First-principles data

ordered Sc0.5In0.5N in Pmn2_1, No. 31 (under uniaxial strain of +1.6% in the [001] direction) was studied in LDA, where its theoretical Eg (direct) equals 1.526 eV.
Within PBEsol, TaSiC2 in P3m1, No. 156 is found to have a mass density of 7.979 g/cm3, a ⟨dNN⟩ of 1.959 angstrom, a lattice parameter a of 3.193 angstrom, a unit-cell edge length c of 16.48 angstrom and a Ta-site bond length averaged over the 4 nearest neighbours of 2.066 angstrom.
NbP in P-6m2, No. 187 was studied in PBEsol, where its mean density of states in a window of roughly ±0.2 eV centred on EF equals 0.287 states/eV per atom and its ⟨vF⟩ equals 3.061 10⁵ m/s.
TiSi2O6 in C222, No. 21 was studied in r2SCAN, where its theoretical band-gap energy equals 4.52 eV.
NbTi3Si2Ge2 in Pmm2, No. 25 (+1.6% biaxial strain parallel to (001)) was studied in r2SCAN, where its V/N equals 16.0 A^3/atom.
Pb6SnS7 in R-3, No. 148 (under uniaxial strain of -1% in the [11-20] direction) was studied in PBEsol, where its unit-cell edge length c equals 10.23 angstrom, its mass density equals 7.427 g/cm3, its ⟨dNN⟩ equals 2.912 angstrom, its shortest S–neighbor distance in the first coordination shell equals 2.887 angstrom, its largest S–ligand distance in the first coordination shell equals 2.974 angstrom and its avg. transverse strain εT equals 0.373 %.
HfTiNb2Si8 in Imm2 was studied in r2SCAN (remark: doubtful: it includes the strain energy of another functional's geometry), where its formation energy from the elements equals -0.46 eV atom⁻¹.
Within PET-OMat-S (machine-learned potential), ordered Hf0.5Zr0.5Ni3 in P-6m2, No. 187 (biaxially strained by -1.5% in the (10-10) plane, cell otherwise fixed) is found to have an energy relative to the unstrained structure of 7.787 meV/atom and a half-trace of the in-plane stress tensor (compression negative) of -6.724 GPa.